Calculated properties

Within r2SCAN+rVV10 with HSE06 band edges, Al on Zn's site in CdZnSe2 [Cm] (site 2a at 0.49 0 0.48) is found to have an ε(1+/0) − Ev of 1.83 eV and an Ec − ε(1+/0) of 0.02 eV.

Co on Mg's site in Ca2MgO3 [P-3m1] was studied in r2SCAN with HSE06 band edges, where its PL band width W(300 K) for hole capture by the -1 state equals 0.63 eV.

Within DFT-r2SCAN, the (110) surface of Ta12NbO33 [C2] (ending in O over half a plane of O and O) is found to have a WF of 7.2 eV.

A substitutional Eu impurity at the Cu site (EuCu) in Tl3Cu3Ta2S8 [C2] (on the 4c site with fractional coordinates (0.13, 0.25, 0.68)) was studied in r2SCAN+rVV10 with HSE06 band edges, where its zero-phonon energy for hole capture at a centre of charge 0 equals 2.31 eV, its reorganisation energy λ for hole capture by a centre of charge 0 equals 0.24 eV, its mean phonon energy ħω for hole capture at q = 0 equals 23 meV, its ΔEb (classical, nonradiative hole capture, q = 0) equals 4.39 eV, its PL peak position for radiative hole capture by the 0 charge state equals 2.06 eV and its PL band width W(300 K) for hole capture by the 0 state equals 0.27 eV.

Within DFT-r2SCAN, the (100) surface of BiCuPdS3 [P212121] (Bi-terminated, with Cu, half a layer of S, Bi, 2 Pd, Cu and 6 S beneath) is found to have an outward shift δz of outer Bi atoms with respect to mid-slab of -0.17 Å.

AgVP2S6 [P2/c] was studied in r2SCAN+rVV10, where its magnetic moment equals 0.0 μB per atom.

Within r2SCAN with HSE06 band edges, Mg on Na's site in Na2CuH3 [Cmce] (site 8f at 0 0.15 0.57, in equilibrium with the phases into which the crystal would decompose) is found to have a formation energy with the Fermi level at midgap of 0.87 eV.

Within r2SCAN with HSE06 band edges, a substitutional F impurity at the O site (FO) in bismuth scandate [R3c] is found to have a PL band width W(300 K) for hole capture by the 0 state of 0.71 eV.